{"formula": "orthorhombic TiRuSi", "sg": "Pnma", "case": "(001) surface, top layer Ti, then Si", "xc": "r2SCAN", "average surface stress (f_xx + f_yy)/2 (positive in tension) [N/m]": 1.2}
{"formula": "monoclinic BaPt2InSn", "sg": "P21/m", "case": "(100) surface, top layer Sn, then Pt", "xc": "r2SCAN", "average surface stress (f_xx + f_yy)/2 (positive in tension) [N/m]": 0.8}